Within PBE, Se substituting for Sb (next to 1 Cd and 3 Sn) in CdSnSb2 (R3m) (1 in 14) is found to have a substitution energy of -0.2 eV.

Within PBE, a substitutional Cl impurity at the N site in Zr3CN2 (I4/mmm, No. 139) (substituted fraction x = 1/10) (remark: doubtful: it includes the strain energy of another functional's geometry) is found to have a substitution energy of 3.2 eV.

S substituting for Sb (site 1 of 2) in In3PSb2 (P3m1) (1 in 8) was studied in r2SCAN+D4+SOC, where its substitution energy equals -0.4 eV.

Within PBE, I substituting for Te in Te (P3121) (1 in 27) (remark: doubtful: the k-mesh, or the interpolation on it, may be too coarse) is found to have a substitution energy of 0.0 eV.

W substituting for Nb in Ta2NbC3 (P-3m1) (1 in 4) was studied in LDA (remark: doubtful: it includes the strain energy of another functional's geometry), where its substitution energy equals 1.6 eV.

A substitutional Pb impurity at the Al site (next to 1 Al and 3 Se) in ordered AlSe0.5S0.5 (R3m, No. 160) (substituted fraction x = 1/14) was studied in PBE+D3(BJ), where its substitution energy equals 2.2 eV.

Within PBEsol, a substitutional As impurity at the Se site in beryllium selenide (P6_3mc, No. 186) (-3% biaxial strain in the (0001) plane, 1/18 doping) is found to have a substitution energy of 2.4 eV.

A substitutional Cd impurity at the Al site (site 4 of 4) in ordered AlSe0.75S0.25 (P3m1, No. 156) (substituted fraction x = 1/16) was studied in r2SCAN+D3(BJ), where its substitution energy equals 1.5 eV.

N substituting for C in Si9C (R3m) (1 in 4) was studied in PBE (remark: doubtful: it includes the strain energy of another functional's geometry), where its substitution energy equals -1.7 eV.

A substitutional Zn impurity at the Ga site in zinc-blende gallium arsenide (F-43m, No. 216) (substituted fraction x = 1/16) was studied in PET-OMAD-S (machine-learned potential), where its substitution energy equals 0.5 eV.

A substitutional Si impurity at the Ga site (site 1 of 4) in ordered GaSe0.75S0.25 (P3m1, No. 156) (substituted fraction x = 1/16) was studied in SevenNet-l3i5+D3(BJ) (machine-learned potential), where its substitution energy equals 0.5 eV.

A substitutional Ga impurity at the Zn site in zinc indium sulfide (P6_3mc, No. 186) (substituted fraction x = 1/6) was studied in r2SCAN+D3(BJ), where its substitution energy equals 0.2 eV.

Pb substituting for Ti in HfTiN (Cmmm) (1 in 8) was studied in WC (remark: doubtful: it includes the strain energy of another functional's geometry), where its substitution energy equals 4.8 eV.

A substitutional Ga impurity at the In site in ordered Al0.5In0.5 (R-3m, No. 166) (substituted fraction x = 1/16) was studied in PBEsol (remark: doubtful: it includes the strain energy of another functional's geometry), where its substitution energy equals -0.2 eV.

Within PBE, a substitutional Cl impurity at the Se site in MoSeTe (P-6m2, No. 187) (substituted fraction x = 1/8) (remark: doubtful: it includes the strain energy of another functional's geometry) is found to have a substitution energy of 0.8 eV.

Within PET-OMAD-S (machine-learned potential), Pb substituting for Ga (site 1 of 2) in defect chalcopyrite ZnGa2Te4 (I-4) (1 in 10) is found to have a substitution energy of 1.1 eV.

Within PBEsol, a substitutional Sb impurity at the Sn site in SnSi2Ge3 (I-4m2, No. 119) (substituted fraction x = 1/5) (remark: doubtful: it includes the strain energy of another functional's geometry) is found to have a substitution energy of 0.6 eV.

Ga substituting for Si (site 2 of 2) in 4H-SiC (P63mc) (1 in 16) was studied in PET-MAD-S 1.6 (machine-learned potential), where its substitution energy equals 2.0 eV.

A substitutional As impurity at the Ge site (7-fold site) in Pt5NiGe3Si (Amm2, No. 38) (substituted fraction x = 1/9) was studied in LDA (remark: doubtful: it includes the strain energy of another functional's geometry), where its substitution energy equals 0.6 eV.

Within PBE, In at a substitutional site in thallium (P6_3/mmc, No. 194) (-1% biaxial strain in the (0001) plane, 1/36 doping) is found to have a substitution energy of 0.0 eV.

Within PBEsol, a substitutional S impurity at the As site in CdGePAs (R3m, No. 160) (substituted fraction x = 1/7) is found to have a substitution energy of -1.2 eV.

A substitutional N impurity at the S site in ordered SnS0.5Se1.5 (P3m1, No. 156) (substituted fraction x = 1/4) was studied in SevenNet-l3i5+D3(BJ) (machine-learned potential), where its substitution energy equals 2.7 eV.

Within optB86b-vdW, Ga substituting for Hf in Mg2GeHfO6 (R3) (1 in 4) (remark: doubtful: it includes the strain energy of another functional's geometry) is found to have a substitution energy of 6.9 eV.

Within PBE+D3, a substitutional Sn impurity at the Al site (next to 1 As and 3 Sb) in Al3Sb2As (P3m1, No. 156) (substituted fraction x = 1/12) (remark: doubtful: it includes the strain energy of another functional's geometry) is found to have a substitution energy of 1.1 eV.

Within MACE-MPA-0 (machine-learned potential), Cd substituting for Li in LiPt2 (Fd-3m) (1 in 8) is found to have a substitution energy of 0.7 eV.

A substitutional Cl impurity at the Se site in Sn2CdSeTe2 (P3m1, No. 156) (substituted fraction x = 1/4) was studied in r2SCAN, where its substitution energy equals -0.2 eV.

Sb substituting for Ge in GeSi3 (Pmc21) (1 in 8) was studied in r2SCAN, where its substitution energy equals 1.2 eV.

A substitutional P impurity at the C site (site 1 of 2) in CSi3 (P3m1, No. 156) (substituted fraction x = 1/8) was studied in SCAN (remark: doubtful: it includes the strain energy of another functional's geometry), where its substitution energy equals -0.3 eV.

Pb substituting for In (next to 3 As and 1 P) in In2PAs (R3m) (under +3% of biaxial strain in the (0001) plane ({111} on the underlying cubic axes), 1 in 14) was studied in PBE+D3 (remark: doubtful: it includes the strain energy of another functional's geometry), where its substitution energy equals 0.8 eV.

Within vdW-DF-C09, a substitutional Fe impurity at the Cu site in θ-CuGa2 (substituted fraction x = 1/8) (remark: doubtful: it includes the strain energy of another functional's geometry) is found to have a substitution energy of -0.1 eV.

A substitutional As impurity at the Se site in Li3LaCSe (Cm, No. 8) (substituted fraction x = 1/4) was studied in PBE, where its substitution energy equals 1.8 eV.

Within PBE, a substitutional Cd impurity at the Al site (next to 6 Al and 6 Mg) in intermetallic MgAl2 (Cmcm, No. 63) (substituted fraction x = 1/24) is found to have a substitution energy of 0.1 eV.